DFT results

crystal & symmetry & case & method & remark & result \\
\hline
Ba2MgO3 & C2/c & (001) surface, 18.7 Å film & r2SCAN & - & E$_{surf}$ 0.8 J/m^2 \\
Sr$_{3}$In$_{7}$Ga$_{4}$ & #2 & - & HISS & - & N(E) within ~0.4 eV of E$_{F}$ 0.287 states/eV per atom \\
SrIrZnSn & #160 & - & PBEsol & without LO-TO splitting & highest-frequency Γ mode without LO–TO splitting 200 cm-1 \\
Ge$_{4}$Ga$_{4}$Bi$_{4}$SeS$_{3}$ & #156 & - & r2SCAN+D3(BJ) & - & mixing energy relative to GeGaBiSe and GeGaBiS in the P3m1 structure -0.738 meV atom⁻¹ \\
Cu$_{2}$Sb$_{2}$S$_{5}$ & - & Cd$_{\mathrm{Sb}}$ in a sheet, 1/8 substitution & LDA & doubtful: it includes the strain energy of another functional's geometry & energy of substitution 1.2 eV \\
cubic InAs & #216 & Ag$_{\mathrm{In}}$, 1/16 substitution & PET-OMat-S (machine-learned potential) & - & energy of substitution 1.7 eV \\
HfNb$_{6}$AlC$_{4}$ & #187 & neutral Hf$_{\mathrm{Nb}}$ (site 2 of 3), 48-atom cell, chemical potentials of the pure elements & HSE06 & doubtful: it includes the strain energy of another functional's geometry & formation energy E$_{f}$ -0.4 eV \\
W$_{3}$GeSi$_{5}$ (1 1 0) & #107 & slab thickness = 9.1 Å & N12 & - & N(E) within ~0.2 eV of E$_{F}$ 0.498 states/eV per atom \\